gaseous AuCl(PH3)⁻, doublet, anion of: chloro(phosphine)gold / ωB97X-D3(BJ) (remark: the ion may have a lower form) / Hirshfeld charge on Au: -0.08 e / Hirshfeld charge on Cl: -0.55 e / phosphine Hirshfeld charge: -0.37 e / Hirshfeld N_α − N_β for the Au atom: 0.27 / Hirshfeld N_α − N_β for the Cl atom: 0.07 / PH3 ligand spin population (Hirshfeld): 0.66
gaseous AuS⁺, triplet, cation of: gold monosulfide / ωB97X-D3(BJ) / Hirshfeld charge on Au: 0.61 e / Hirshfeld charge on S: 0.39 e / Hirshfeld N_α − N_β for the Au atom: 0.25 / Hirshfeld N_α − N_β for the S atom: 1.75
gaseous AuCl(NH3)⁻, doublet, in loosely held pieces, anion of: amminechlorogold / ωB97X-D3(BJ) / Hirshfeld charge on Au: -0.37 e / Hirshfeld charge on Cl: -0.52 e / Hirshfeld N_α − N_β for the Au atom: 0.83 / Hirshfeld N_α − N_β for the Cl atom: 0.15